First-principles data

SnTiS3Se [P3m1, No. 156], neutral titanium on the tin site (next to 6 S), 36-atom simulation cell / optB88-vdW (remark: doubtful) / total spin moment m_s of the cell 0.156 μB / maximum spin magnetic moment on a single atom 0.093 μB
ordered Hf0.75Ti0.25O2 [C222, No. 21], neutral missing hafnium atom (site 2 of 2), 36-atom simulation cell / WC / total spin moment m_s of the cell 4 μB / maximum spin magnetic moment on a single atom 0.723 μB
GeSi2N4 [Pm], neutral N vacancy (site 8 of 8), 28-atom cell / DFT (LDA) (remark: doubtful) / total spin moment m_s of the cell 0.500 μB / maximum spin magnetic moment on a single atom 0.102 μB
ordered MgS0.5Te0.5 [P3m1, No. 156], neutral missing magnesium atom (next to 1 S and 3 Te), 36-atom simulation cell / DFT-PBEsol (remark: doubtful) / total spin moment m_s of the cell 0.194 μB / maximum spin magnetic moment on a single atom 0.027 μB
ZrTiBa2O6 [Fm-3m, No. 225], antimony-for-zirconium substitution, 1 of 4 replaced / DFT-PBEsol (remark: doubtful) / total spin moment m_s of the cell 0.180 μB / maximum spin magnetic moment on a single atom 0.056 μB
RbO3Cl [R3m], neutral Rb vacancy, 35-atom cell / DFT-r2SCAN / total spin moment m_s of the cell 1 μB / maximum spin magnetic moment on a single atom 0.038 μB
YLa5O9 [Cm, No. 8], neutral missing lanthanum atom (site 1 of 5), 45-atom simulation cell / DFT-r2SCAN / total spin moment m_s of the cell 3 μB / maximum spin magnetic moment on a single atom 0.764 μB
In2PAs [P-4m2], neutral In-on-As antisite, 32-atom cell / DFT-PBEsol (remark: doubtful: the moment doesn't fit the electron count, so bands are partly filled on this k-mesh) / total spin moment m_s of the cell 0.981 μB / maximum spin magnetic moment on a single atom 0.240 μB
CrAgSSe [R3m, No. 160], antimony-for-selenium substitution, 1 of 7 replaced / DFT-PBE / total spin moment m_s of the cell 20 μB / maximum spin magnetic moment on a single atom 2.700 μB
PtS2, aluminum-for-platinum substitution in a sheet, 14.3% Al-doped / DFT-PBEsol (remark: doubtful) / total spin moment m_s of the cell 0.289 μB / maximum spin magnetic moment on a single atom 0.017 μB
ZnMgSi2O6 [R3, No. 146], neutral missing magnesium atom, 40-atom simulation cell / DFT-PBEsol / total spin moment m_s of the cell 2 μB / maximum spin magnetic moment on a single atom 0.148 μB
α-TiNBr, sulfur-for-bromine substitution, 12.5% S-doped / SCAN (remark: doubtful: the moment doesn't fit the electron count, so bands are partly filled on this k-mesh) / total spin moment m_s of the cell 0.755 μB / maximum spin magnetic moment on a single atom 0.381 μB
Ga2InSc3N6 [Cm, No. 8], lead-for-indium substitution, 1 of 4 replaced / DFT-PBEsol (remark: doubtful) / total spin moment m_s of the cell 0.294 μB / maximum spin magnetic moment on a single atom 0.040 μB
ordered MoS1.25Se0.75 [P3m1, No. 156], iron-for-molybdenum substitution (site 3 of 4), 25% Fe-doped / rSCAN (remark: doubtful: the moment doesn't fit the electron count, so bands are partly filled on this k-mesh) / total spin moment m_s of the cell 2.181 μB / maximum spin magnetic moment on a single atom 2.312 μB
Ac2O2BrCl [P4mm], S substituting for Cl, 1 in 4 / DFT-PBEsol / total spin moment m_s of the cell 1 μB / maximum spin magnetic moment on a single atom 0.602 μB
antifluorite K2O, chlorine-for-oxygen substitution, 1 of 8 replaced / DFT (LDA) (remark: doubtful) / total spin moment m_s of the cell 0.000 μB / maximum spin magnetic moment on a single atom 0.000 μB
BiCuSCl2 [Cmcm, No. 63], zirconium-for-bismuth substitution, 16.7% Zr-doped / r2SCAN+D3(BJ) / total spin moment m_s of the cell 1 μB / maximum spin magnetic moment on a single atom 0.630 μB
GdLiSe2 [R-3m, No. 166], neutral gadolinium on the lithium site, 28-atom simulation cell / DFT-PBEsol (remark: doubtful) / total spin moment m_s of the cell 55.4 μB / maximum spin magnetic moment on a single atom 6.868 μB
NaAgF2 [Pm], O substituting for F (site 5 of 6), 16.7% O / DFT-PBE / total spin moment m_s of the cell 1 μB / maximum spin magnetic moment on a single atom 0.483 μB
InN, carbon-for-nitrogen substitution, 1 of 18 replaced / DFT-PBEsol (remark: doubtful) / total spin moment m_s of the cell 0.060 μB / maximum spin magnetic moment on a single atom 0.013 μB
W3MoSe7Te [Cm], neutral Mo-on-Se antisite (site 3 of 7), 24-atom cell / r2SCAN+rVV10 / total spin moment m_s of the cell 2 μB / maximum spin magnetic moment on a single atom 1.610 μB
AlGa2P2As [P3m1, No. 156], neutral missing phosphorus atom (next to 1 Al and 3 Ga), 24-atom simulation cell / DFT-PBEsol (remark: doubtful: the moment doesn't fit the electron count, so bands are partly filled on this k-mesh) / total spin moment m_s of the cell 0.554 μB / maximum spin magnetic moment on a single atom 0.048 μB
GaScO3 [Cm, No. 8], neutral missing gallium atom (6-fold site), 30-atom simulation cell / DFT-PBE / total spin moment m_s of the cell 3 μB / maximum spin magnetic moment on a single atom 0.574 μB
CuCs2F6 [Fm-3m, No. 225], neutral missing cesium atom, 36-atom simulation cell / DFT-PBEsol / total spin moment m_s of the cell 2.999 μB / maximum spin magnetic moment on a single atom 0.335 μB
Zr3GeO8 [I-42m, No. 121], vanadium-for-zirconium substitution (4-fold site), 16.7% V-doped / LAK / total spin moment m_s of the cell 1 μB / maximum spin magnetic moment on a single atom 0.986 μB
ordered Sn0.25Si0.75C [P3m1, No. 156], neutral missing tin atom, 32-atom simulation cell / DFT-PBEsol (remark: doubtful: the moment doesn't fit the electron count, so bands are partly filled on this k-mesh) / total spin moment m_s of the cell 0.817 μB / maximum spin magnetic moment on a single atom 0.305 μB
TlSr2AsI2 [P-6m2, No. 187], neutral arsenic on the thallium site, biaxial ε_∥ = +0.75%, (0001) plane in the ordered lattice's basis, cell size 24 atoms / DFT-PBEsol (remark: doubtful: the moment doesn't fit the electron count, so bands are partly filled on this k-mesh) / total spin moment m_s of the cell 2.221 μB / maximum spin magnetic moment on a single atom 1.112 μB
ordered Mg0.5Zn0.5O [P-4m2, No. 115], neutral missing zinc atom, 32-atom simulation cell / PBE+D2 / total spin moment m_s of the cell 2 μB / maximum spin magnetic moment on a single atom 0.289 μB
alpha-cristobalite SiO2 [P41212], neutral Si vacancy, 24-atom cell / DFT-PBEsol / total spin moment m_s of the cell 4 μB / maximum spin magnetic moment on a single atom 0.768 μB
Ge3N4 [P31c], neutral Ge vacancy (site 1 of 2), 28-atom cell / DFT (LDA) / total spin moment m_s of the cell 3.988 μB / maximum spin magnetic moment on a single atom 0.699 μB
GeSiN2O [Cm], Sb substituting for Si, 1 in 6 / DFT-PBEsol / total spin moment m_s of the cell 1 μB / maximum spin magnetic moment on a single atom 0.211 μB
calcite (CaCO3), aluminum-for-carbon substitution, 25% Al-doped / PW91 / total spin moment m_s of the cell 1.002 μB / maximum spin magnetic moment on a single atom 0.264 μB